Simulation summary

ordered In1.5Ga0.5Bi in Pmc21 by r2SCAN+rVV10 → reflectance (450 nm) 75 %, reflectance (550 nm) 75 %, reflectance (633 nm) 77 %, reflectance (650 nm) 77 %
ZnMo2O4 in P1 by r2SCAN+U → energy above hull 75 meV/atom, density 6.42 g/cm³
Fe2Ti2Ba2As4O in I4/mmm by DFT (r2SCAN) → net moment 0.1 μB/atom
V2InCs2F7 in I4/mmm by hybrid DFT (HSE06) → calculated least direct gap 2.86 eV